Simulation summary

With PET-OMAD-S (machine-learned potential), we obtain for PbFCl-type lanthanum fluoride sulfide a bulk elastic modulus of 82 GPa.
With HSE, we obtain for Bi₂PbK₂ (space group No. 72) (remark: doubtful) a computed bandgap of 0.27 eV.
Calculations on Ag₂RbFrTe₂ (space group No. 164) (pressurized to 3 GPa) with GGA-PBEsol yield an average volume per atom of 31.8 Å³ per atom.
With r²SCAN, we obtain for Na3In2GaO6 (space group P-31m) (+1% uniaxial strain along [0001]) a lowest zone-center optical phonon frequency (negative if imaginary) of 82.93 cm⁻¹, a direction-averaged optical dielectric constant of 3.472, a long-wavelength index of refraction (isotropic average) of 1.863 and a birefringence Δn (n_e − n_o) of -0.194.